Compound & Symmetry & Method & Remark & Energy of formation [eV per atom] \\
\hline
TlIn$_{3}$P$_{2}$Bi$_{2}$ & C2 & DFT (r2SCAN) & - & -0.09 \\
BaMgPH & P6$_{3}$mc & LDA+SOC & doubtful: it includes the strain energy of another functional's geometry & -0.86 \\
CsKCd$_{2}$As$_{2}$ & P-3m1 & PET-OMat-S+D3(BJ) (machine-learned potential) & - & -0.36 \\
La$_{2}$NiAg & R3m & DFT (r2SCAN) & - & -0.17 \\
Al$_{4}$N$_{3}$As & Pmm2 & PET-OMat-S (machine-learned potential) & - & -0.96 \\
InAl$_{3}$PSb$_{3}$ & R3m & DFT (r2SCAN) & - & -0.31 \\
Cd$_{6}$S$_{5}$Se & C222 & DFT-LDA & doubtful: it includes the strain energy of another functional's geometry & -0.64 \\
Sb$_{4}$Se$_{3}$ & R-3m & rMS-RPBEl & doubtful: it includes the strain energy of another functional's geometry & -0.10 \\
KNbTe$_{2}$ & P-6m2 & RPA@r2SCAN & - & -0.78 \\
Au$_{3}$Si & Cmmm & DFT (r2SCAN) & - & 0.24 \\
RbKZn$_{2}$P$_{2}$ & P-3m1 & PET-OMat-S (machine-learned potential) & - & -0.45 \\
SrZrSi2O7 & C2 & MACE-MPA-0 (machine-learned potential) & - & -3.21 \\